Computed values

[HSE06+D3] Au2In2Se3S (Pm): lowest zone-center optical phonon frequency (negative if imaginary) = 37.37 cm⁻¹
[DFT (PBEsol)] Sc4CO (P2/m): lowest zone-center optical phonon frequency (negative if imaginary) = 168.2 cm⁻¹, λ = 0.320, electronic mean free path ℓ at 300 K = 3.865 nm
[SG4] W3SiGe5 (C2), strained +5.4% in shear between [001] and [010]: lowest zone-center optical phonon frequency (negative if imaginary) = 111.3 cm⁻¹
[PET-OMAD-S (machine-learned potential)] Zr2VB4 (Immm), +1.2% biaxial strain in the (001) plane: lowest zone-center optical phonon frequency (negative if imaginary) = 172.3 cm⁻¹
[MACE-MPA-0 (machine-learned potential)] W5Ag (Cmmm): lowest zone-center optical phonon frequency (negative if imaginary) = 63.66 cm⁻¹
[SevenNet-0 (machine-learned potential)] SrCdS2O8 (R-3): lowest zone-center optical phonon frequency (negative if imaginary) = 55.06 cm⁻¹
[r2SCAN meta-GGA] HfZr4 (Immm), +2% biaxial strain in the (010) plane: lowest zone-center optical phonon frequency (negative if imaginary) = 74.36 cm⁻¹
[DFT (PBEsol)] TaNbMn (Imma), with the lattice vectors of TaVMn: lowest zone-center optical phonon frequency (negative if imaginary) = 100.7 cm⁻¹